Relaxed structures from a DFT study of the reaction O-H* + SnI4 → O-SnI3* + HI (first ligand exchange) on α-cristobalite SiO2(101) with 4.9 single silanols per nm²

They can include metastable forms, forms that only their symmetry keeps from distorting, and reference structures, such as a clean host or a free molecule. Many lattices were held, and may come from another functional. Learned potentials proposed many of the starting structures, and made any amorphous part.

A slab (15 H, 3 I, 64 O, 32 Si and 1 Sn atoms), relaxed in r2SCAN+rVV10 with the first 40 atoms held:
115
Lattice="12.8567 0 0 -2.0524 12.6918 0 0 0 27.5" pbc="T T F"
H 7.08 2.814 6
H 3.353 5.987 6
H -0.375 9.16 6
H 8.755 12.333 6
H 1.73 0.184 6.474
H 10.859 3.357 6.474
H 7.132 6.53 6.474
H 3.405 9.703 6.474
O 5.86 1.102 7.332
O 2.133 4.275 7.332
O 11.262 7.448 7.332
O 7.535 10.621 7.332
Si 6.589 2.542 7.355
Si 2.862 5.715 7.355
Si -0.866 8.888 7.355
Si 8.264 12.061 7.355
Si 2.254 0.294 7.843
O 9.266 0.518 7.774
Si 11.383 3.467 7.843
O 5.539 3.691 7.774
Si 7.656 6.64 7.843
O 1.812 6.864 7.774
Si 3.929 9.813 7.843
O 10.942 10.037 7.774
O 0 2.816 7.898
O 9.129 5.989 7.898
O 5.402 9.162 7.898
O 1.675 12.335 7.898
Si 5.232 0.017 8.345
O 2.383 1.84 8.29
Si 1.505 3.19 8.345
O 11.512 5.013 8.29
Si 10.634 6.363 8.345
O 7.785 8.186 8.29
Si 6.907 9.536 8.345
O 4.058 11.358 8.29
O 7.806 2.577 8.414
O 4.078 5.75 8.414
O 0.351 8.923 8.414
O 9.48 12.096 8.414
Si 9.109 1.722 8.849
O 10.409 2.678 8.865
Si 5.378 4.891 8.852
O 6.68 5.848 8.866
Si 1.65 8.064 8.853
O 2.953 9.02 8.867
Si 10.779 11.238 8.854
O -0.774 12.193 8.867
O 5.245 0.648 9.83
O 1.532 3.837 9.822
O 10.66 7.015 9.819
O 6.906 10.166 9.832
O 5.191 4.298 10.344
O 1.446 7.481 10.346
O 8.936 1.155 10.351
O 10.575 10.666 10.352
O 0.098 2.164 11.242
O 9.175 5.373 11.222
Si 4.579 0.413 11.278
Si 0.864 3.592 11.264
Si 9.977 6.781 11.256
O 5.454 8.543 11.306
Si 6.251 9.951 11.29
O 1.731 11.693 11.271
O 3.57 1.631 11.611
O -0.168 4.789 11.594
O 8.971 7.996 11.59
O 5.25 11.179 11.617
Si 9.422 1.401 11.876
Si 5.672 4.528 11.875
Si 1.93 7.68 11.88
Si 11.063 10.866 11.885
O 10.882 0.775 12.148
O 7.143 3.914 12.13
O 3.395 7.05 12.106
O -0.325 10.239 12.105
O 9.547 2.968 12.24
O 5.792 6.097 12.22
O 2.056 9.247 12.255
O -1.661 12.431 12.266
O 5.742 0.436 12.402
Si 12.436 1.128 12.384
O 2.024 3.626 12.393
Si 8.682 4.326 12.364
O 11.135 6.78 12.388
Si 4.931 7.454 12.397
O 7.429 9.98 12.399
Si 1.216 10.619 12.378
Si 3.346 2.765 12.749
Si -0.402 5.913 12.741
O 8.349 0.649 12.824
O 4.624 3.751 12.836
O 0.872 6.905 12.832
Si 8.74 9.102 12.755
O 10.016 10.094 12.848
Si 5.044 12.312 12.754
O -0.175 1.805 13.848
O 8.901 5.017 13.828
O 5.074 8.038 13.9
O 1.417 11.267 13.861
H 0.74 1.775 14.166
O 2.985 2.068 14.179
H 9.807 4.975 14.17
O -0.761 5.19 14.158
H 5.965 8.229 14.217
O 8.407 8.363 14.166
O 4.866 11.628 14.209
H -0.364 4.328 14.327
H 8.696 7.447 14.265
H 2.236 11.03 14.312
H 3.486 1.286 14.435
I 8.306 11.974 15.789
Sn 5.666 12.268 15.891
I 6.939 2.126 16.073
I 4.503 10.679 17.682
